Simulation summary

formula & system & method & remark & result \\
\hline
Cl-passivated Si(001)-(2×1) with +3.0% biaxial in-plane strain & reaction SiCl2(g) + Cl* → SiCl3* (insertion in a surface bond) at a surface Si atom, 2.51 nm² surface cell & r2SCAN+rVV10 & - & transition-state interatomic distance of the Si–Si bond made in the reaction 2.80 angstrom; transition-state interatomic distance of the Si–Cl bond made in the reaction 2.51 angstrom; TS bond length of the Si–Cl bond that is cleaved 2.21 angstrom; minimum possible magnitude of the imaginary frequency at the saddle point 84 cm^-1 \\
H-terminated Si(001)-(2×1) apart from the reaction site, with one subsurface Ge atom directly below the reaction site & reaction SiHCl3(g) → SiHCl2* + Cl* (dissociative adsorption) at the two atoms of one dimer (bare Si and bare Si), 2.36 nm² surface cell & r2SCAN+rVV10 & - & transition-state interatomic distance of the Si–Si bond made in the reaction 3.09 angstrom; transition-state interatomic distance of the Cl–Si bond made in the reaction 2.41 angstrom; TS bond length of the Si–Cl bond that is cleaved 2.16 angstrom; minimum possible magnitude of the imaginary frequency at the saddle point 97 cm^-1 \\
H-covered Si(001)-2×1, with one C atom just under the site & reaction SiH4(g) + H* → SiH3* + H2(g) (exchange with a surface group; the molecule's Si atom gives one of its own H atoms to the leaving group, and takes the surface's) at a surface Si atom, 2.36 nm² cell & r2SCAN+rVV10 & - & transition-state interatomic distance of the Si–Si bond made in the reaction 3.55 angstrom; transition-state interatomic distance of the Si–H bond made in the reaction 2.85 angstrom; transition-state interatomic distance of the H–H bond made in the reaction 1.13 angstrom; length of the shortest of 3 scissile Si–H bonds in the TS geometry 1.50 angstrom; TS bond length r(Si–H), longest of 3 bonds broken in the reaction 1.65 angstrom; minimum possible magnitude of the imaginary frequency at the saddle point 1052 cm^-1 \\
clean Si0.75Ge0.25(001)-2×1 & reaction SiH3CH3(g) → SiH2CH3* + H* (dissociative adsorption) at the two atoms of one dimer (bare Si and bare Si), 2.41 nm² cell & r2SCAN+rVV10 & one random arrangement of the alloy & transition-state interatomic distance of the Si–Si bond made in the reaction 2.80 angstrom; transition-state interatomic distance of the H–Si bond made in the reaction 1.59 angstrom; TS bond length of the Si–H bond that is cleaved 1.74 angstrom; minimum possible magnitude of the imaginary frequency at the saddle point 141 cm^-1 \\
Si(001)-(2×1):H with one Sb atom in the nearest like top-layer position not directly bonded to the reaction site, which is itself not part of the H coverage & reaction SiHCl3(g) → SiHCl2* + Cl* (dissociative adsorption) at the two atoms of one dimer (bare Si and bare Si), no H on Sb, 2.36 nm² surface cell & r2SCAN+rVV10 & - & transition-state interatomic distance of the Si–Si bond made in the reaction 3.08 angstrom; transition-state interatomic distance of the Cl–Si bond made in the reaction 2.40 angstrom; TS bond length of the Si–Cl bond that is cleaved 2.16 angstrom; minimum possible magnitude of the imaginary frequency at the saddle point 97 cm^-1 \\
hydrogen-passivated silicon (001) 2×1 surface with one buried P atom just under the reaction site & reaction SiH4(g) + H* → SiH3* + H2(g) (exchange with a surface group; the molecule's Si atom gives one of its own H atoms to the leaving group, and takes the surface's) at a surface Si atom, 2.36 nm² surface cell & r2SCAN+rVV10 & - & transition-state interatomic distance of the Si–Si bond made in the reaction 3.92 angstrom; transition-state interatomic distance of the Si–H bond made in the reaction 2.92 angstrom; transition-state interatomic distance of the H–H bond made in the reaction 1.15 angstrom; length of the shortest of 3 scissile Si–H bonds in the TS geometry 1.49 angstrom; TS bond length r(Si–H), longest of 3 bonds broken in the reaction 1.64 angstrom; minimum possible magnitude of the imaginary frequency at the saddle point 1045 cm^-1 \\